Computed values

We ran HSE06 on r2SCAN geometries on an O atom (bonded to 2 Ga and 2 Zn; to 2 Ga and 1 Zn without the defect; 3.63 Å from the defect) at interstitial H (charge -1; as a hydroxyl; nearest metals Zn at 2.3 Å, In at 2.4 Å, Zn at 2.4 Å, Zn at 2.5 Å and Zn at 2.8 Å) in non-crystalline InGaZnO4 (remark: such values missed their lab check; a learned potential made the glass; it may ionize in a larger cell; metals trap two of the electrons, and in HSE06 such forms are almost never as stable as charge +1; includes a lasting rearrangement of the glass) and found that its ¹⁷O quadrupolar coupling constant C_Q is 5.17 MHz.
We ran r2SCAN+rVV10 on a free-standing HfO2 slab (parent phase: monoclinic P21/c, orientation: (-111), cation layers: 5) (double-sided H2O adsorption, 3 per side per 44 Å² cell) (remark: not checked against measurements; sensitive to the arrangement of H; the k-mesh can miss a band edge) and found that its electron affinity E_vac − EC (bulk EC, avg. of both faces) is 1.53 eV.
We ran PBE0-D3(BJ) on the gas-phase reaction ZrPhCl3 → ZrCl3 + Ph (remark: not checked against measurements) and found that its bond dissociation enthalpy at 298 K is 325.9 kJ/mol and its reaction entropy at 298 K and 1 bar is 165 J/(mol K).
We ran harmonic transition-state theory on RPBE//rev-vdW-DF2 on the dissociation of adsorbed COOH into adsorbed COH and O on Ru(10-11) and found that its log10 of the forward rate constant in s⁻¹ at 200 °C is 5.9, its log10 of the forward rate constant in s⁻¹ at 300 °C is 7.1, its log10 of the forward rate constant in s⁻¹ at 400 °C is 8.1 and its lg(k_rev/s⁻¹) at 300 °C, site-normalised, unit coverages is -2.3.
We ran r2SCAN on HSE06 geometries on Cu on Ti's site in anatase TiO2 (space group I41/amd) (charge 0, spin 3/2, about C2v symmetry, nucleus: Ti with 6 O at 1.81 to 2.10 Å, 3.15 Å from the atom with the most spin, mean of 2 alike) (remark: a lower, rearranged state exists) and found that its Voronoi spin population of the atom is -0.024 electrons.
We ran ωB97M-V//ωB97X-D3(BJ) on CH2I⁻ formation by electron attachment to gas-phase CH3I with loss of a neutral hydrogen atom (remark: not checked against measurements) and found that its thermochemical threshold at 0 K is 3.17 eV.
We ran PBEsol ΔSCF on r2SCAN+rVV10 geometries on a Hf atom (in Cl3H2HfO2Y; bonded to O and 3 Cl) of the adsorbed product of the step Y-O-H* + HfCl4 → Y-O-HfCl3* + HCl (earlier: YCp3 binds at O-H and loses Cp as CpH, then H2O replaces the grafted group's Cp with OH, releasing CpH (twice)) on α-cristobalite SiO2(101) slab with single (Q3) silanols at a coverage of 4.9 nm⁻² (surface coverage 0.61 nm⁻²) (remark: its lab check passed, but had no case like this; one OH had gained or lost an atom beforehand, which the equation doesn't show; its calibration, in a metal, may not carry over; the product may have lower forms; less sure for a transition metal in a compound) and found that its Hf 4f7/2 core ionization energy (relative to the vacuum level of the surface with no adsorbate, calibrated using one experimental peak) is 22.49 eV.
When gaseous AgCl⁻ (doublet, anion of: silver monochloride) is calculated with ωB97X-D3(BJ), the Hirshfeld charge q(Ag) is -0.38 e, the Hirshfeld charge q(Cl) is -0.62 e, the Ag Hirshfeld spin population is 0.93 and the Cl Hirshfeld spin population is 0.07.
When the fluorine–vacancy pair moving on the oxygen sublattice in θ-Al2O3 (path: the lowest for long-range travel along one line, charge +3) is calculated with GGA-PBEsol (remark: the pair may not be bound; a rival form or path lies close; not checked against measurements), the migration volume (positive if pressure raises the barrier) is 1.4 Å^3, the ∂Em/∂ε_biax in the (001) plane, tensile strain positive is -19 meV/% and the strain derivative of the migration barrier for uniaxial stress along [100] (tensile strain positive) is 96 meV/%.
We ran HSE06 on YRh3Si2 (space group Imma) (r2SCAN-relaxed structure, c < a < b) and found that its Fermi velocity averaged over the Fermi surface is 6.51 ×10⁵ m/s.
We ran optB88-vdW//rev-vdW-DF2 on the dissociation of adsorbed CNH into adsorbed CN and H on the N/Ti-terminated TiN(100) surface (remark: not checked against measurements) and found that its reaction energy for separately adsorbed reactants and products is -0.43 eV.
When surface-bound NH on the mixed Al/Ni-terminated (110) plane of NiAl (0.94 nm² of surface per periodic cell) is calculated with RPBE//rev-vdW-DF2 (remark: not checked against measurements), the adlayer formation energy per adsorbate at 1.1/nm², with gaseous NH3 and H2 as reference states is 0.18 eV, the adlayer formation energy per adsorbate at 6.4/nm², with gaseous NH3 and H2 as reference states is 0.08 eV and the adlayer formation energy per adsorbate at 8.5/nm², with gaseous NH3 and H2 as reference states is 0.06 eV.
We ran r²SCAN on heavily doped Ge (Fd-3m) with Al substituting for 0.463% of the host atoms (2.0×10²⁰ cm⁻³) (periodically doped with neutral impurities, r2SCAN cell parameters from before doping) (remark: not checked against measurements) and found that its calculated band gap change due to dopant-induced lattice strain alone is -0.001 eV.
When an isolated pair of neutral Co and W atoms (lowest electronic state found, the interaction energy over the bare nuclei's repulsion) is calculated with scalar-relativistic r2SCAN (remark: not checked against measurements), the screening function Φ(R = 0.3 Å) is 0.113, the screening function Φ(R = 0.35 Å) is 0.0874, the screening function Φ(R = 0.4 Å) is 0.0673, the screening function Φ(R = 0.45 Å) is 0.0527, the screening function Φ(R = 0.5 Å) is 0.0419 and the screening function Φ(R = 0.6 Å) is 0.0269.
When the reaction SiF* → F* + Si* on Si-terminated NbSi2(10-12) is calculated with optB88-vdW//rev-vdW-DF2 (remark: not checked against measurements), the reaction energy for separately adsorbed reactants and products is 0.19 eV.
We ran scalar-relativistic Hartree-Fock on an isolated system of one neutral magnesium atom and one neutral cesium atom (lowest electronic state found, relative to the separated-atom limit) (remark: not checked against measurements) and found that its energy relative to the separated atoms at R = 3 Å is 1.183 eV, its energy relative to the separated atoms at R = 3.25 Å is 0.719 eV, its energy relative to the separated atoms at R = 3.5 Å is 0.426 eV and its energy relative to the separated atoms at R = 3.75 Å is 0.246 eV.
We ran PBEsol ΔSCF on r2SCAN+rVV10 geometries on a Si atom (bonded to 2 Cl, and to 3 Cu of the surface) of intact adsorbed SiCl2 on clean Cu(111) (surface coverage 1.14 nm⁻²) (remark: its lab check passed, but had no case like this; at best metastable, as a reacted form is lower) and found that its silicon 2p3/2 electron binding energy below the Fermi level after calibration against a single experimental peak is 100.51 eV.
We ran r2SCAN on r2SCAN+rVV10 geometries on an Al atom (in AlCl; bonded to Cl, and to 2 O of the surface) of the adsorbed product of the step O-H* + O-AlCl2* → (O)2AlCl* + HCl (earlier: AlCl3 monomer binds at O-H and loses Cl as HCl) on OH/H-terminated Si(100)-(2×1) (one of each per dimer, all OH on the same side of the dimer row) (surface coverage 0.85 nm⁻²) (remark: the product may have lower forms) and found that its net Bader charge of the aluminum atom in the ground state is 2.42 e, its final-state Bader charge of Al, including the core-hole charge is 2.69 e and its adsorbate Bader electron gain in the core-hole state (overstates charge transfer) is 0.47.
We ran r2SCAN-D4/SMD//B3LYP-D4 with no outer waters on the aqueous conversion of [Bi(C6H5O7)(H2O)4] (distorted capped trigonal prismatic, singlet, ligand bound by 1 alcohol O and 2 carboxyl O, protonated at carboxyl O) to [Bi(C6H5O7)(H2O)2] (square pyramidal, singlet, ligand bound by 1 alcohol O and 2 carboxyl O, protonated at carboxyl O) (balanced by liquid water; ligand, in any protonation state: citrate) (remark: not checked against measurements) and found that its ΔG⦵ at 25 °C is -2.7 kJ/mol.
When the reaction Si2Cl6* → SiCl2SiCl3* + Cl* on Si-terminated C54-TiSi2(111) is calculated with rev-vdW-DF2 (remark: this method missed its lab check), the barrier height from the adsorbed reactant to the transition state is 0.41 eV and the transition-state level on the energy profile, with the gas-phase reactant as zero is -0.08 eV.
When an isolated system of one neutral chromium atom and one neutral platinum atom (lowest electronic state found, relative to the separated-atom limit) is calculated with scalar-relativistic Hartree-Fock (remark: not checked against measurements), the energy relative to the separated atoms at R = 0.7 Å is 721.7 eV, the energy relative to the separated atoms at R = 0.8 Å is 412.5 eV and the energy relative to the separated atoms at R = 0.9 Å is 244.6 eV.
We ran transition-state theory on HSE06-D3(BJ)//r2SCAN+rVV10 on the reaction [C6H5N]H* + HfCl4 → [C6H5N]HfCl3* + HCl at a full inhibitor layer of aniline (bound by aniline + OH* → C6H6N* + H2O; 3.9 per nm²) on amorphous Ta2O5 with 4.7 OH per nm² (1.27 nm² cell, gas at 10 Pa) (remark: not checked against measurements; one patch of a glass that a learned potential made; the slab has a lower form; with estimated vibrations) and found that its log10 of the net turnover frequency in s⁻¹ at 150 °C, neglecting competing reactions is -15.4, its log10 of the net turnover frequency in s⁻¹ at 250 °C, neglecting competing reactions is -12.6 and its log10 of the net turnover frequency in s⁻¹ at 350 °C, neglecting competing reactions is -10.6.
When the gas-phase silylation YCl3 + SiH4 → Y(SiH3)Cl2 + HCl is calculated with transition-state theory with Eckart tunneling on r2SCAN-D4//ωB97X-D3(BJ) (remark: not checked against measurements; in ωB97M-V at 300 °C it's limited by the products' separation, so only an upper bound), the log10 k at 100 °C (high-pressure limit, k in cm³ molecule⁻¹ s⁻¹) is -40.3, the log10 k at 200 °C (high-pressure limit, k in cm³ molecule⁻¹ s⁻¹) is -33.4, the log10 k at 300 °C (high-pressure limit, k in cm³ molecule⁻¹ s⁻¹) is -28.9 and the log10 k at 400 °C (high-pressure limit, k in cm³ molecule⁻¹ s⁻¹) is -25.7.
When a free-standing (001) film of 6 cation layers cut from β (C2/m) Ga2O3 (indexed on a 12.2 × 3.0 × 5.8 Å cell, 2×1 cell, with 5 H2O taken up on each face per 37 Å² cell) is calculated with r2SCAN+rVV10 (remark: not checked against measurements), the mean bond length in cation plane 1 from each surface, averaged over both sides is 1.930 angstrom, the mean bond length in cation plane 2 from each surface, averaged over both sides is 1.930 angstrom and the mean bond length in cation plane 3 from each surface, averaged over both sides is 1.930 angstrom.
We ran PBE0-D3(BJ) on r2SCAN+rVV10 geometries on the reaction Si-N + HF → Si-F + H-N of one molecule with one Si-N bond in silicon-rich hydrogenated amorphous silicon nitride (SiN:H) with 13% H (modelled as Si52N56H16) (at one 1.75 Å bond picked as typical, with the attacked Si bonded to 4 N, and the leaving N to 3 Si at angles of 118° and 127° to the bond) (remark: the same calculation in r2SCAN+rVV10 missed its lab check on reaction energies; the glass is a bond-switching model; the attacked bond doesn't fully break) and found that its ΔEr with respect to the isolated gas molecule and the empty glass host (exothermic if < 0) is 0.71 eV.
When interstitial Cu in Nb (space group Im-3m) is calculated with r²SCAN (remark: not checked against measurements), the solution energy of Cu relative to bulk Cu is 2.72 eV.
When gaseous Ru(acac)2 (name: bis(acetylacetonato)ruthenium) is calculated with B2GP-PLYP-D3(BJ)//ωB97X-D3(BJ) (remark: not checked against measurements; spin-contaminated), the EA_vert is 1.21 eV.
We ran RPBE//r2SCAN+rVV10 on the removal of one surface atom as Al(g) on Al(100) surface carrying 25.1 adsorbed fluorine atoms per nm², with no termination before adsorption (simulation cell with a 1.27 nm² cross-section parallel to the surface) (remark: not checked against measurements; a rebuilt layer, which a real surface needn't reach; an upper bound) and found that its removal energy of the most easily removed site found, with surface species providing any ligands is 3.80 eV.
We ran rev-vdW-DF2 on r2SCAN+rVV10 geometries on one Sb atom on free-standing monolayer h-BN with a 21.8° tilt boundary of pentagons and heptagons, with B-B bonds (remark: not checked against measurements) and found that its energy barrier for penetration through the sheet from above, measured from the landing site is 5.91 eV and its permeation barrier through the sheet from the lower side, relative to the adsorption site where the atom lands is 5.91 eV.
We ran dielectric-dependent range-separated hybrid r2SCAN on an adatom of Bi on free-standing monolayer 2H-MoTe2 and found that its favoured charge state q for EF in the middle of the gap is 0.00 e, its most positive thermodynamically stable charge is 1 e and its minimum stable charge state is 0.00 e.
We ran r2SCAN+rVV10 with HSE06 band edges on interstitial Cl in ZnTe (space group F-43m) (remark: a lower state may be missing; spin-orbit coupling matters here, and is left out) and found that its E(1+/1−) - E_VBM is 0.88 eV and its E_CBM - E(1+/1−) is 1.44 eV.
When an isolated system of one neutral beryllium atom and one neutral tantalum atom (lowest electronic state found, relative to the separated-atom limit) is calculated with scalar-relativistic LDA (remark: not checked against measurements; lacks spin-orbit coupling, which matters here), the energy relative to the separated atoms at R = 0.7 Å is 154.3 eV, the energy relative to the separated atoms at R = 0.8 Å is 92.97 eV, the energy relative to the separated atoms at R = 0.9 Å is 56.14 eV, the energy relative to the separated atoms at R = 1 Å is 33.99 eV, the energy relative to the separated atoms at R = 1.1 Å is 20.78 eV and the energy relative to the separated atoms at R = 1.2 Å is 12.96 eV.